Calculated properties

At the TPSS level, tetragonal magnesium boron nitride (Mg3BN3) (#123) shows an E_form of -0.89 eV/atom. According to PBEsol, trigonal LaCu2InO4 (#164) has an E_form of -1.65 eV/atom. At the PET-OMat-S+D3(BJ) (machine-learned potential) level, tetragonal K2TlVSe4 (#121) shows an E_form of -0.85 eV/atom. According to HSE06, Pt4AgTi5 (Pmmm) has an E_form of -0.75 eV/atom. According to SevenNet-l3i5 (machine-learned potential), orthorhombic CsAg2Cl3 (#71) has an E_form of -1.01 eV/atom. At the LDA level, trigonal W3Se4Te2 (#164) shows an E_form of -0.19 eV/atom. At the r²SCAN+SOC level, tetragonal Ag2ZnSe4 (#88) shows an E_form of -0.08 eV/atom. At the r2SCAN level, In3AlP3Bi (Cm) shows an E_form of -0.28 eV/atom.